Computed values

gas-phase dissociative ionization e⁻ + CrO2H(OiPr) → CrO2(OiPr) + H⁺ + 2 e⁻ by CCSD(T)//ωB97X-D3(BJ) (remark: not checked against measurements; some of this molecule's thresholds have a large triples correction; spin-contaminated) -> thermodynamic energy threshold E_thr at 0 K 16.21 eV
the gas-phase dissociative electron attachment e⁻ + TaCl5(OH2) → TaCl5⁻ + H2O by CCSD(T)//ωB97X-D3(BJ) (remark: not checked against measurements) -> thermodynamic energy threshold E_thr at 0 K -1.86 eV
gas-phase dissociative electron attachment e⁻ + S(NEtMe)2 → S(NEtMe)⁻ + NEtMe by r²SCAN-D4//ωB97X-D3(BJ) (remark: not checked against measurements) -> thermodynamic energy threshold E_thr at 0 K 0.62 eV
the gas-phase dissociative ionization e⁻ + BH(tBu)2 → BH(tBu) + tBu⁺ + 2 e⁻ by ωB97M-V//ωB97X-D3(BJ) (remark: not checked against measurements) -> thermodynamic energy threshold E_thr at 0 K 10.65 eV
the gas-phase dissociative electron attachment e⁻ + LaPhCl2 → LaCl2 + Ph⁻ by ωB97M-V//ωB97X-D3(BJ) (remark: not checked against measurements) -> thermodynamic energy threshold E_thr at 0 K 2.36 eV
the gas-phase dissociative ionization e⁻ + WCl5(OSiMe3) → WCl4(OSiMe3)⁺ + Cl + 2 e⁻ by r²SCAN-D4//ωB97X-D3(BJ) (remark: not checked against measurements) -> thermodynamic energy threshold E_thr at 0 K 10.09 eV
gas-phase dissociative ionization e⁻ + Cu(Me-amd)2 → Cu(Me-amd)⁺ + Me-amd + 2 e⁻, Me-amd: N,N'-dimethylacetamidinato by PBE0-D3(BJ)//ωB97X-D3(BJ) (remark: not checked against measurements) -> thermodynamic energy threshold E_thr at 0 K 9.63 eV
gas-phase dissociative ionization e⁻ + Co(MeCp)(chd) → Co(chd) + MeCp⁺ + 2 e⁻, chd: 1,3-cyclohexadiene by ωB97M-V//ωB97X-D3(BJ) (remark: not checked against measurements; the double hybrid and the other functionals disagree; a ground state's spin is unsure) -> thermodynamic energy threshold E_thr at 0 K 12.18 eV
the gas-phase dissociative ionization e⁻ + VCp(OH) → VCp + OH⁺ + 2 e⁻ by CCSD(T)//ωB97X-D3(BJ) (remark: not checked against measurements) -> thermodynamic energy threshold E_thr at 0 K 18.47 eV
gas-phase DEA of Mg(OH)(Me-amd) releasing the Me-amd⁻ anion and neutral Mg(OH), Me-amd: N,N'-dimethylacetamidinato by CCSD(T)//ωB97X-D3(BJ) (remark: not checked against measurements) -> thermodynamic energy threshold E_thr at 0 K 2.67 eV
gas-phase ion-pair formation e⁻ + YEt2(NH2) → YEt(NH2)⁺ (rearranged) + C2H5⁻ + e⁻ by PBE0-D3(BJ)//ωB97X-D3(BJ) (remark: not checked against measurements) -> thermodynamic energy threshold E_thr at 0 K 8.22 eV
gas-phase ion-pair formation e⁻ + PMe2(OiPr) → PMe(OiPr)⁺ + CH3⁻ + e⁻ by B2GP-PLYP-D3(BJ)//ωB97X-D3(BJ) (remark: not checked against measurements) -> thermodynamic energy threshold E_thr at 0 K 9.84 eV